Computed values

## rhombohedral C3 Cr5 Mg2 (R-3m), non-spin-polarized
r²SCAN results
enthalpy of formation: 0.2 eV atom⁻¹

## monoclinic O2 Sb1 Ti1 (Pm)
r2SCAN+U+rVV10 results
enthalpy of formation: -2.2 eV atom⁻¹

## rhombohedral Mn3 O6 S1 (R3)
r2SCAN+U results
enthalpy of formation: -1.8 eV atom⁻¹

## monoclinic Bi3 Ga1 Te6 (C2/m)
r2SCAN+rVV10 results
enthalpy of formation: -0.3 eV atom⁻¹

## monoclinic As1 Se2 (P2_1)
r²SCAN results
enthalpy of formation: -0.1 eV atom⁻¹

## Pt4CuSb3 (P63/mmc)
r2SCAN+rVV10 results
enthalpy of formation: -0.3 eV atom⁻¹

## orthorhombic dicopper trioxide (Cmmm)
r²SCAN results
enthalpy of formation: -0.5 eV atom⁻¹

## tetragonal cobalt(II) telluride (P4/nmm)
r2SCAN+rVV10 results
enthalpy of formation: 0.0 eV atom⁻¹
observed: CoTe (P63/mmc): formation enthalpy -38 kJ/mol (298 K)

## triclinic C1 F6 N1 S3 Sb1 (P-1)
r2SCAN+rVV10 results
enthalpy of formation: -1.4 eV atom⁻¹

## YbMnSiO5 (P-1)
r²SCAN results
enthalpy of formation: -2.9 eV atom⁻¹

## TbTm4OsTe4 (Cm)
r2SCAN+rVV10 results
enthalpy of formation: -1.2 eV atom⁻¹

## zinc silicate-III (Pnma)
HSE results
enthalpy of formation: -2.2 eV atom⁻¹
observed: Zn2SiO4 (R-3): formation enthalpy -1636.7 kJ/mol, or -2.4233 eV/atom (298 K)

## triclinic C1 Ga7 (P-1)
r²SCAN results
enthalpy of formation: 0.0 eV atom⁻¹

## FePd5Si3 (Amm2)
r²SCAN results
enthalpy of formation: -0.5 eV atom⁻¹

## monoclinic Cu3 Nb1 O4 (P2/c)
r²SCAN results
enthalpy of formation: -1.4 eV atom⁻¹

## trigonal Ge1 In1 Li1 Na1 (P-3m1)
r²SCAN results
enthalpy of formation: -0.3 eV atom⁻¹